With scalar-relativistic PBE0, we obtain for an isolated pair of neutral Si and Hf atoms (lowest electronic state found, relative to the separate atoms) (remark: not checked against measurements; lacks spin-orbit coupling, which matters here) an interaction energy (0.9 Å apart) of 183.5 eV, an interaction energy (1 Å apart) of 117.5 eV, an interaction energy (1.1 Å apart) of 75.16 eV, an interaction energy (1.2 Å apart) of 47.91 eV, an interaction energy (1.3 Å apart) of 30.65 eV and an interaction energy (1.4 Å apart) of 19.43 eV.

With scalar-relativistic Hartree-Fock, we obtain for the isolated neutral H–K diatomic system (lowest electronic state found, relative to the separate atoms) (remark: not checked against measurements) an interaction energy (0.25 Å apart) of 337.1 eV, an interaction energy (0.3 Å apart) of 240.8 eV, an interaction energy (0.35 Å apart) of 176.1 eV, an interaction energy (0.4 Å apart) of 130.4 eV, an interaction energy (0.45 Å apart) of 97.62 eV and an interaction energy (0.5 Å apart) of 73.89 eV.

With scalar-relativistic LDA, we obtain for the isolated neutral Al–Kr diatomic system (lowest electronic state found, relative to the separate atoms) (remark: not checked against measurements) an interaction energy (3 Å apart) of -0.102 eV and an interaction energy (3.25 Å apart) of -0.118 eV.

Calculations on an isolated pair of neutral Mg and Rh atoms (lowest electronic state found, relative to the separate atoms) with scalar-relativistic MP2 (remark: not checked against measurements) yield an interaction energy (1.1 Å apart) of 56.12 eV, an interaction energy (1.2 Å apart) of 35.13 eV, an interaction energy (1.3 Å apart) of 22.05 eV, an interaction energy (1.4 Å apart) of 13.81 eV, an interaction energy (1.5 Å apart) of 8.562 eV and an interaction energy (1.6 Å apart) of 4.892 eV.

With scalar-relativistic MP2, we obtain for the isolated neutral Cl–Fe diatomic system (lowest electronic state found, relative to the separate atoms) (remark: not checked against measurements; less sure, as one determinant describes the pair poorly) an interaction energy (1.6 Å apart) of 0.935 eV and an interaction energy (1.8 Å apart) of -2.035 eV.

Calculations on an isolated pair of neutral H and Lu atoms (lowest electronic state found, relative to the separate atoms) with scalar-relativistic r2SCAN (remark: not checked against measurements) yield an interaction energy (0.07 Å apart) of 7825.2 eV, an interaction energy (0.1 Å apart) of 4466.6 eV, an interaction energy (0.125 Å apart) of 3068.6 eV, an interaction energy (0.15 Å apart) of 2211.0 eV, an interaction energy (0.2 Å apart) of 1239.9 eV and an interaction energy (0.25 Å apart) of 749.4 eV.

With scalar-relativistic CCSD(T), we obtain for the isolated neutral Be–Na diatomic system (lowest electronic state found, relative to the separate atoms) (remark: not checked against measurements) an interaction energy (0.25 Å apart) of 708.6 eV, an interaction energy (0.3 Å apart) of 498.4 eV, an interaction energy (0.35 Å apart) of 373.2 eV, an interaction energy (0.4 Å apart) of 282.5 eV, an interaction energy (0.45 Å apart) of 212.6 eV and an interaction energy (0.5 Å apart) of 160.0 eV.

With scalar-relativistic LDA, we obtain for the isolated neutral N–Au diatomic system (lowest electronic state found, relative to the separate atoms) (remark: not checked against measurements) an interaction energy (0.2 Å apart) of 8661.0 eV, an interaction energy (0.25 Å apart) of 5349.0 eV, an interaction energy (0.3 Å apart) of 3484.0 eV, an interaction energy (0.35 Å apart) of 2338.5 eV, an interaction energy (0.4 Å apart) of 1624.6 eV and an interaction energy (0.45 Å apart) of 1164.3 eV.

Calculations on the isolated neutral Se–La diatomic system (lowest electronic state found, relative to the separate atoms) with scalar-relativistic MP2 (remark: not checked against measurements) yield an interaction energy (1 Å apart) of 229.4 eV, an interaction energy (1.1 Å apart) of 154.8 eV, an interaction energy (1.2 Å apart) of 105.1 eV, an interaction energy (1.3 Å apart) of 70.94 eV, an interaction energy (1.4 Å apart) of 47.49 eV and an interaction energy (1.6 Å apart) of 19.29 eV.

With scalar-relativistic Hartree-Fock, we obtain for an isolated pair of neutral B and Cs atoms (lowest electronic state found, relative to the separate atoms) (remark: not checked against measurements) an interaction energy (0.2 Å apart) of 5273.2 eV, an interaction energy (0.25 Å apart) of 3286.4 eV, an interaction energy (0.3 Å apart) of 2173.0 eV, an interaction energy (0.35 Å apart) of 1518.2 eV, an interaction energy (0.4 Å apart) of 1107.4 eV and an interaction energy (0.5 Å apart) of 626.8 eV.

With scalar-relativistic CCSD(T), we obtain for the isolated neutral Mg–Sb diatomic system (lowest electronic state found, relative to the separate atoms) (remark: not checked against measurements) an interaction energy (1.2 Å apart) of 46.65 eV, an interaction energy (1.3 Å apart) of 32.37 eV, an interaction energy (1.4 Å apart) of 22.96 eV, an interaction energy (1.5 Å apart) of 16.49 eV, an interaction energy (1.6 Å apart) of 11.72 eV and an interaction energy (1.8 Å apart) of 5.662 eV.

With scalar-relativistic PBE0, we obtain for the isolated neutral P–Sr diatomic system (lowest electronic state found, relative to the separate atoms) (remark: not checked against measurements) an interaction energy (0.5 Å apart) of 1144.4 eV, an interaction energy (0.6 Å apart) of 645.4 eV, an interaction energy (0.7 Å apart) of 397.2 eV, an interaction energy (0.8 Å apart) of 261.9 eV, an interaction energy (0.9 Å apart) of 177.4 eV and an interaction energy (1 Å apart) of 119.3 eV.

With scalar-relativistic CCSD(T), we obtain for the isolated neutral Sc–Cr diatomic system (lowest electronic state found, relative to the separate atoms) (remark: not checked against measurements) an interaction energy (1.2 Å apart) of 23.03 eV, an interaction energy (1.3 Å apart) of 13.64 eV, an interaction energy (1.4 Å apart) of 7.730 eV, an interaction energy (1.8 Å apart) of 0.522 eV and an interaction energy (2 Å apart) of 0.151 eV.

Calculations on the isolated neutral F–Co diatomic system (lowest electronic state found, relative to the separate atoms) with scalar-relativistic MP2 (remark: not checked against measurements) yield an interaction energy (0.9 Å apart) of 48.69 eV, an interaction energy (1 Å apart) of 27.38 eV, an interaction energy (1.1 Å apart) of 14.09 eV, an interaction energy (1.2 Å apart) of 5.720 eV, an interaction energy (1.3 Å apart) of 0.641 eV and an interaction energy (1.4 Å apart) of -2.274 eV.

With scalar-relativistic r2SCAN, we obtain for the isolated neutral Al–Ge diatomic system (lowest electronic state found, relative to the separate atoms) (remark: not checked against measurements) an interaction energy (1.8 Å apart) of 0.745 eV, an interaction energy (2 Å apart) of -1.319 eV and an interaction energy (2.2 Å apart) of -2.343 eV.

Calculations on an isolated pair of neutral Be and La atoms (lowest electronic state found, relative to the separate atoms) with scalar-relativistic CCSD(T) (remark: not checked against measurements) yield an interaction energy (0.125 Å apart) of 10284.5 eV, an interaction energy (0.15 Å apart) of 7502.5 eV, an interaction energy (0.2 Å apart) of 4369.1 eV, an interaction energy (0.25 Å apart) of 2719.1 eV, an interaction energy (0.3 Å apart) of 1793.0 eV and an interaction energy (0.35 Å apart) of 1247.8 eV.